{"compound": "amorphous multicomponent oxide with In, Ga and Zn cations in a mole ratio of 3:1:2", "system": "In atom (bonded to 5 O; 2.33 Å from the defect) at an O vacancy (charge +2; the missing O was bonded to 3 In and 1 Zn; nearest metals Zn at 1.9 Å, In at 2.3 Å, In at 2.4 Å, In at 2.6 Å and In at 3.4 Å)", "method": "HSE06 on r²SCAN geometries", "remark": "such values missed their lab check, which had only other elements; a learned potential made the glass; includes a lasting rearrangement of the glass", "indium-115 quadrupolar coupling C_Q [MHz]": -131}